Computed values

| Crystal | Space group | System | Functional | Remark | Result |
|---|---|---|---|---|---|
| C2H4 adsorbed on Si(100)-(2×1) with one OH and one H per dimer, all OH on the same side of the row | - | associative (non-dissociative) adsorption at 0.85 nm⁻² | r²SCAN+rVV10 | at best metastable, as a reacted form is lower in r2SCAN+rVV10 | q_ads (Bader, net) 0.03 e; ΔE_vac on adsorption -0.13 eV |
| bare RuAl(110) | - | Zn atom (in CH3Zn; bonded to C, and to 2 Ru of the surface) of reacted ZnMe2 (split into CH3Zn (on Ru) and CH3 (on Al and Ru)), coverage 1.00 per nm² | r²SCAN ΔSCF on r²SCAN+rVV10 geometries | its lab check passed, but had no case like this; its calibration, in a metal, may not carry over; other products may be lower | Zn 2p3/2 BE (vs. E_F, one-point calibration to experiment) 1020.84 eV |
| reaction Me-amd* → CH3NC(CH3)NCH2* + H* on Ir(111) | - | Me-amd: N,N'-dimethylacetamidinate | harmonic transition-state theory on optB88-vdW//rev-vdW-DF2 | the same calculation in rev-vdW-DF2 missed its lab check on barriers | log10 of the forward rate constant in s⁻¹ at 200 °C 5.5; log10 of the forward rate constant in s⁻¹ at 300 °C 6.8; log10 of the forward rate constant in s⁻¹ at 400 °C 7.7; log10 of the backward rate constant in site⁻¹ s⁻¹ at 300 °C and unit coverages 3.6 |
| CH3C(O)2CHC(CH2)O* + O* -> CH3C(O)2CHC(CH)O* + OH* on Mo (110) | - | - | optB88-vdW//rev-vdW-DF2 | not checked against measurements | energy of reaction with all species adsorbed separately 0.94 eV |
| SiMe3F adsorbed on TiN(111), with a full layer of NH in the places of the next N | - | associative (non-dissociative) adsorption at 1.08 nm⁻² | r²SCAN+rVV10 | an idealized termination | q_ads (Bader, net) -0.01 e; work function change upon adsorption 0.74 eV |
| interstitial O in amorphous In-Ga oxide (In:Ga = 1:5) | - | at a site where it rests at charge 0 as a peroxide ion, with O bonded to Ga at 1.95 Å, Ga at 1.98 Å, and O bonded to Ga at 1.92 Å, In at 2.58 Å, Fermi level at the conduction band minimum, against ½O2 | r²SCAN | a learned potential made the glass; not checked against measurements, and a related check on crystals missed; one site in one model | formation energy at charge 0 1.07 eV; formation energy at charge -2 -1.67 eV |
| fcc Cu(111) / Sc-terminated C15 Al2Sc(111) junction | - | listed bottom to top, 4:1 surface-cell match, strain ≤ 2.8%, close-packed rows parallel | r²SCAN | this method missed its lab check; an idealized interface | adhesion work of Al2Sc atop Cu 2.98 J/m2 |
| K + Ni system (two neutral atoms in free space) | - | zero of energy at infinitely separated atoms, lowest electronic state obtained | scalar-relativistic MP2 | not checked against measurements; less sure, as one determinant describes the pair poorly | two-body interaction energy at 1.6 Å separation 3.501 eV; two-body interaction energy at 1.8 Å separation 1.625 eV |
| Σ11 (113)[1-10] symmetric tilt grain boundary in fluorite CoSi2 | - | - | r²SCAN | may include another fault beside the boundary; a lower structure may exist | distance from the center of the largest interstitial hole to the nearest nucleus 2.29 Å |
| a-SiO2/a-InGaZnO4 interface with a nearby oxygen vacancy | - | layer: amorphous InGaZnO4, distance from interface 2: 4.3 Å, bonded atoms: 4 Zn | r²SCAN | one site in one model; one charge is only metastable; a nearby site is lower; a lower state of another sort isn't counted; not converged with the cell's size; a lower structure may be missing; the same calculation in HSE06 missed its lab check | trap energy E_T − E_V for the +2/+1 transition, with respect to the a-InGaZnO4 valence band 2.64 eV |
| SiCl2 adsorbed on β-Si3N4(0001) with 6.0 NH2 and 6.0 NH per nm² | - | coverage 0.67 per nm², reacted: SiNH2Cl2 (with NH2 from the surface, on Si) | ωB97M-V//r²SCAN+rVV10 | not checked against measurements; other products may be lower | E_ads for reactive adsorption from the gas phase (negative if exothermic) -1.72 eV |
| Ag + Ta system (two neutral atoms in free space) | - | most stable electronic state found within the spin-unrestricted approach | scalar-relativistic r²SCAN | - | number of unpaired electrons (n_α − n_β) at r = 0.4 Å 4; number of unpaired electrons (n_α − n_β) at r = 0.45 Å 4; number of unpaired electrons (n_α − n_β) at r = 0.5 Å 4; number of unpaired electrons (n_α − n_β) at r = 0.6 Å 6; number of unpaired electrons (n_α − n_β) at r = 0.7 Å 6; number of unpaired electrons (n_α − n_β) at r = 0.8 Å 4 |
| O2 on monoclinic HfO2(001) after fluorination to 7.6 bridging F per square nanometre | - | associative (non-dissociative) adsorption at 0.95 nm⁻² | r²SCAN+rVV10 | one of several forms of this termination; the surface is metastable, as it has a lower form | deformation energy of the substrate 0.02 eV; E(adsorbate in adsorbed geometry) − E(relaxed free adsorbate) 0.00 eV; interaction energy between the deformed adsorbate and the deformed surface -0.31 eV; change in nonlocal dispersion energy on adsorption -0.14 eV; ΔZPE of adsorption 0.03 eV; highest harmonic ν̃ of the adsorbate 1617 1/cm |
| intact In–O bond near the amorphous HfO2/amorphous InGaZn4O7 interface | - | 0.7 Å into the amorphous InGaZn4O7 from interface 2, total charge 0, reaction: In-O + H2 → In-H + H-O | HSE06 + transition-state theory with a kT/h prefactor | one path at one site in one model; not checked against measurements | base-10 logarithm of the zero-point-corrected forward rate in s⁻¹ at 125 °C -5.0; base-10 logarithm of the zero-point-corrected forward rate in s⁻¹ at 400 °C 2.6; log10 of the backward rate constant in s⁻¹, including ZPE correction, at 125 °C -3.6; log10 of the backward rate constant in s⁻¹, including ZPE correction, at 400 °C 3.4 |
| Ru_Ni substitutional defect in amorphous Ni50Zr50 | - | average over sites | RPBE on r²SCAN geometries | not checked against measurements; a learned potential made the glass; only 2 sites gave a value | substitutional defect formation energy (bulk Ru and bulk Ni reservoirs) -0.12 eV |
| bare Cu(111) slab | - | O atom (in CH3O; bonded to C, and to 3 Cu of the surface) of reacted Ge(OMe)4 (split into C3H9GeO3 (on Cu) and CH3O (on Cu)), at a coverage of 1.14/nm² | r²SCAN on r²SCAN+rVV10 geometries | other products may be lower | Bader effective charge of oxygen in the ground state -1.16 e; Bader atomic charge q(O) in the core-hole final state, hole charge counted -0.74 e; gain in QTAIM electron population of the adsorbate due to the core hole (exaggerates the charge transfer) 0.53 |
| gas-phase reaction HfCl3(OSiMe3) → HfCl3 + OSiMe3 | - | - | CCSD(T)//PBE0-D3(BJ) | not checked against measurements | bond dissociation enthalpy (BDE) at 298 K 604.0 kJ/mol |
| reaction Ru(PhEt)(chd)(g) + 16 N2O(g) → Ru(s) + C6H6(g) + 8 CO2(g) + 6 H2(g) + 16 N2(g) | - | PhEt: ethylbenzene, chd: 1,3-cyclohexadiene | CCSD(T) with measured sublimation enthalpies | - | 298 K reaction enthalpy -47.83 eV |
| RuAl(110)/TiN(111) CSL heterointerface (Ti-terminated TiN) with interstitial B | - | solute coverage 1 atom per 1.64 nm², 13:21 coincidence cell, 11.3° rotation, TiN strained 1.7% and -1.2% | PBEsol | not checked against measurements; an idealized interface, with no sites tried inside the TiN | energy of the solute at its most stable segregation site minus that at an interstitial site in bulk RuAl -1.06 eV |
| hydroxylated monoclinic ZrO2(-111), with 4.5 bridging OH per nm², carrying the product of Mo(CO)6 → Mo(CO)5* + CO | - | H2 adsorbed, 1.33 nm² slab cell, gas phase at 10 Pa | transition-state theory on optB88-vdW//r²SCAN+rVV10 | not checked against measurements | log10(θ) at adsorption-desorption equilibrium for the intact molecule, 250 °C, reactions ignored -8.0 |
| InGaZnO4 in the amorphous phase | - | H atom (neighbours Zn at 1.71 Å (which has 3 O), Zn at 2.00 Å (5 O); nearest O at 2.22 and 2.42 Å) with the most spin in its sphere at interstitial H (charge 0; as H on metal; nearest metals Zn at 1.7 Å, Zn at 2.0 Å, Ga at 2.7 Å, Zn at 2.9 Å and In at 3.2 Å) | r²SCAN | a learned potential made the glass; this form is never the stable one in HSE06 | ¹H isotropic hyperfine parameter a 886 MHz; ¹H hyperfine coupling tensor principal component (smallest in magnitude) 882 MHz; principal ¹H hyperfine coupling constant of intermediate magnitude 885 MHz; principal value of A(¹H) with the largest magnitude 890 MHz |
| methylated amorphous SiO2 with 2.8 Si-CH3/nm² and 1.4 OH/nm² (model of SiOCH) | - | reaction O-[C3H9Si]* + AlEt3 → O-AlEt2* + [C3H9Si]Et (AlEt3 = triethylaluminium) at a full inhibitor layer of (dimethylamino)trimethylsilane (bound by SiMe3(NMe2) + H* → SiC3H9* + C2H7N; 0.7 per nm²), simulation cell cross-section 1.45 nm² | rev-vdW-DF2//r²SCAN+rVV10 | not checked against measurements; one patch of a glass that a learned potential made; the slab may have a lower form | ΔE_TS (vs. separated reactants) 0.90 eV; E_a from the adsorbed state 1.57 eV; reaction energy before product desorption, relative to the separated reactants -1.01 eV; reaction energy including product desorption, relative to the separated reactants -0.70 eV |
| product complex of the gas-phase ligand exchange TiCpCl3 + Al(CH3)3 → Ti(CH3)CpCl2 + Al(CH3)2Cl | - | spin-zero state | r²SCAN-D4//ωB97X-D3(BJ) | not checked against measurements | enthalpy minus the summed enthalpies of the isolated reactants, all at 298 K -61.3 kJ/mol |
| decomposition of adsorbed cyclo[C(CH2CH3)(SiI)CHCHCHCH] to surface-bound ethylcyclopentadienyl and SiI on the silicon-terminated (011) face of IrSi (lattice constants b < a < c) | - | - | rev-vdW-DF2 | not checked against measurements; an adsorbate has partly split | energy of reaction with all species adsorbed separately 0.22 eV |
| pristine anatase TiO2(101) | - | reaction Ti(OCH3)4* + 4 H* (on O) → Ti vacancy holding 4 H + Ti(OCH3)4(g) at a top Ti atom (originally bonded to 5 O), 1.55 nm^2 surface supercell | ωB97M-V//r²SCAN+rVV10 | not checked against measurements; a state may be metastable | E_des of the etch product 2.81 eV |
| 4H-silicon carbide | P63mc | Mg in an interstitial position, 4H structure, charge state +2, defect density 1e20 cm^-3, orientationally averaged, electron-phonon scattering not included | PBEsol (partly with r²SCAN force constants) + T-matrix and Boltzmann transport | the same calculation in r2SCAN missed its lab check on dopants that give free carriers; the defect's scattering is probably a little low; from a small supercell, whose images affect the defect strongly | lattice thermal conductivity at 300 K with a boundary scattering length of 20 nm 23.2 W m-1 K-1; lattice thermal conductivity at 300 K with a boundary scattering length of 100 nm 52.4 W m-1 K-1; lattice thermal conductivity at 300 K with a boundary scattering length of 1000 nm 124 W m-1 K-1 |
| β-gallia | - | Ga vacancy, charge 0, spin 1/2, on the Ga site with 4 O at a mean 1.84 Å, about C1 symmetry, nucleus: Ga with 5 O at 1.88 to 2.10 Å, 3.79 Å from the atom with the most spin | HSE06 | this charge is never the stable one; the isotropic part lacks core polarization | gallium-69 contact hyperfine constant -7.44 MHz; anisotropic part (A∥ − a_iso)/2 of the ⁶⁹Ga hyperfine interaction 0.72 MHz |
| amorphous oxide with a metal composition of In:Ga:Zn = 4:2:3 | - | O atom (bonded to 1 In, 2 Ga and 1 Zn; 3.05 Å from the defect) at an O vacancy (charge 0; the missing O was bonded to 2 In and 2 Ga; nearest metals Ga at 1.5 Å, Ga at 1.9 Å, In at 2.4 Å, In at 2.5 Å and Zn at 3.5 Å) | HSE06 on r²SCAN geometries | such values missed their lab check; a learned potential made the glass; it may ionize in a larger cell | ¹⁷O C_Q -3.29 MHz |
| clean Pt(111) surface after uptake of 11.2 I atoms/nm² | - | removal of one surface atom as PtI4(g), 0.80 nm^2 surface supercell | r²SCAN+rVV10 | not checked against measurements; a rebuilt layer, which a real surface needn't reach; an upper bound | E_removal (easiest site found, any ligands from the surface) 2.75 eV |
| splitting of surface-bound SiH2Cl2 into surface-bound SiHCl2 and H on the Co/Si-terminated (100) face of CoSi already carrying 20.5 adsorbed cobalt atoms per square nanometer | - | cell cross-section 1.17 nm^2 | harmonic transition-state theory on rev-vdW-DF2 | this method missed its lab check on clean surfaces' barriers; it may split as it lands; the saddle is mainly another motion than the bond's breaking; further bonds break past the saddle | log10 of the forward rate constant in s⁻¹ at 200 °C 11.6; log10 of the forward rate constant in s⁻¹ at 300 °C 11.7; log10 of the forward rate constant in s⁻¹ at 400 °C 11.8 |
| bilayer of GaSe-type Ga2SSe (Se-Ga-Ga-S from the bottom) on H-MoTe2 in AbA CbbC stacking | - | site letters run upward, cations lowercase and anions uppercase, layers constrained to equal in-plane lattice constants | optB86b-vdW | not checked against measurements | valence-band maximum (VBM) vs. vacuum above the slab -5.342 eV; CBM vs. vacuum (top surface) -4.370 eV |
| joint attack of aqueous HF and H3O⁺ on cluster-modeled low-k organosilicate (Si(CH3)3-OSiH3) with Si-O bond rupture | - | 3 additional explicit water molecules, 1 M preassociated etchant, direct pathway without adduct formation | ωB97M-V/C-PCM//B3LYP-D4 | this method missed its lab check | ΔG‡(25 °C, largest rise from reactants or any earlier minimum) 80.7 kJ/mol; per-bond log10 TST rate (rate in s⁻¹) for 1 M preassociated etchant at T = 25 °C -1.3 |